DFT results

| Formula | Case | Functional | Remark | Vacuum level with the adsorbate relative to that of the adsorbate-free surface [eV] |
|---|---|---|---|---|
| bare α-Al$_2$O$_3$ (0001) substrate | intact adsorbed SF4, at a coverage of 0.73/nm² | r2SCAN on r2SCAN+rVV10 geometries | partly dissociated, with a bond stretched by over 18%; at best metastable, as a reacted form is lower | 0.04 |